Task: estimate the r²SCAN shifted to the HSE06 gap result for K5O5Pa (C2/m, monoclinic).
Answer: E_onset (direct absorption, α = 1/μm) 4.19 eV, theoretical absorption onset energy minus bandgap 0.62 eV, E_onset (direct absorption, α = 10/μm) 5.35 eV, α_dir(589 nm) 0.00 per μm and η_max of an ideal 0.5 μm thick solar cell (direct transitions only) 0.1 %

Q: What does r²SCAN+U shifted to the HSE06 gap give for AcCoCsO4 (P21/m, monoclinic)?
A: The E_onset (direct absorption, α = 1/μm) is 3.20 eV, the theoretical absorption onset energy minus bandgap is 0.04 eV, the E_onset (direct absorption, α = 10/μm) is 3.64 eV, the α_dir(589 nm) is 0.00 per μm and the η_max of an ideal 0.5 μm thick solar cell (direct transitions only) is 2.7 %.

Task: estimate the r²SCAN+U shifted to the HSE06 gap result for neodymium orthoferrite (NdFeO3) (remark: 4f levels left out).
Answer: E_onset (direct absorption, α = 1/μm) 3.76 eV, theoretical absorption onset energy minus bandgap 0.12 eV, E_onset (direct absorption, α = 10/μm) 3.97 eV, α_dir(589 nm) 0.00 per μm and η_max of an ideal 0.5 μm thick solar cell (direct transitions only) 0.4 %

Q: What does r²SCAN+rVV10 shifted to the HSE06 gap give for AsBr6Cu2K (R-3, rhombohedral)?
A: The E_onset (direct absorption, α = 1/μm) is 3.00 eV, the theoretical absorption onset energy minus bandgap is 0.09 eV, the E_onset (direct absorption, α = 10/μm) is 3.14 eV, the α_dir(589 nm) is 0.00 per μm and the η_max of an ideal 0.5 μm thick solar cell (direct transitions only) is 4.5 %.